- sulfur dibromide (Cc, monoclinic): r2SCAN, of the electrons alone refractive index n 2.199, n_max − n_min 0.395
- thallium manganese oxide (TlMnO3) (R-3, rhombohedral): r2SCAN+U average volume per atom 11.5 Å³/atom
- lithium manganese aluminum arsenide (LiMnAlAs2) (P-4m2, tetragonal): r2SCAN linear response, mean field linear-response MFA antiferromagnetic transition temperature T_N 802 K
- Ruddlesden-Popper Sr3Fe2O6, temperature: 1600: PET-OMat mean CLTE, 300 K to 1600 K (MD, universal potential) 27.1 ppm/K, thermal expansion anisotropy (max − min over the cell axes) from 300 K to 1600 K in MD with a universal interatomic potential 5.9 ppm/K
- Rb2MgMnF6 (Fm-3m): DFT-r2SCAN average volume per atom 14.2 Å³/atom
- LaAsTe (Pnma, orthorhombic): DFT-r2SCAN total magnetic moment per atom 0.00 μB/atom
- WCl3 (R-3): r2SCAN+rVV10 crystal density 5.56 g/cc, energy relative to the most stable decomposition products 72 meV/atom, cohesive energy (E_coh) 4.06 eV/atom
- intermetallic NdMg4Pt3In (Amm2, orthorhombic): DFT-r2SCAN (remark: 4f moments left out) total magnetic moment per atom 0.00 μB/atom